First-principles data

With DFT-HSE06, we obtain for Sr4Hf3RuO12 (P4/mmm) a maximum site-projected spin moment of 1.648 μ_B.
With DFT (LDA), we obtain for Ti2PdS6 (P-1) a calculated minimum direct band gap of 0.315 eV.
With DFT-r2SCAN, we obtain for Ba2PtCuSb2 (P-6m2, #187) (remark: without LO-TO splitting) a top zone-centre optical mode of 181 cm-1.
Calculations on Li2CaAg2P2 (R-3m, #166) (biaxial ε∥ = -1.6%, (10-10) plane) with DFT-PBEsol yield a calculated E_gap of 0.00 eV.
Calculations on Ru2CoPt4Cu (P4/mmm) with PET-OMat-S (machine-learned potential) yield an elastic stiffness c44 of 109.4 GPa, a ν (Hill average) of 0.312, a vL (polycrystal) of 4.692 km/s, an isotropic aggregate VS of 2.454 km/s and a Debye temperature from elastic constants of 337.6 K.
With PET-MAD-S 1.6 (machine-learned potential), we obtain for TaW2Ag (Fm-3m, #225) (remark: without LO-TO splitting) a top zone-centre optical mode of 183 cm-1.
With rMS-RPBEl, we obtain for ZrNi2In5 (I4/mmm, #139) a density of electronic states g(E) within roughly 0.2 eV on either side of the Fermi level of 0.364 states/eV per atom.
Calculations on rhombohedral perovskite LaAlO3 (strained +1.2% in shear between [1-100] and [11-20]) with DFT-r2SCAN (remark: doubtful) yield a direction-averaged hole mass mh (harmonic mean) of 1.536 m0.